Simulation summary

reaction Mo(CH2CHCH2)Cp(CO)2* → MoCp(CO)2* + CH2CHCH2* on Mo(321) precovered with 1.8 (Cp) per nm², A = 1.67 nm² by rev-vdW-DF2 (remark: the barrier may be far too high, as the path may not begin at the reactant's lowest pose; DFT didn't follow the whole path) -> molybdenum-carbon distance in the activated complex (bond being broken) 3.64 Å, ν_imag of the transition state (magnitude, slab frozen) 107 cm⁻¹, net Bader charge of the adsorbate at the transition state -3.07 e, zero-point energy contribution to the forward activation barrier 0.01 eV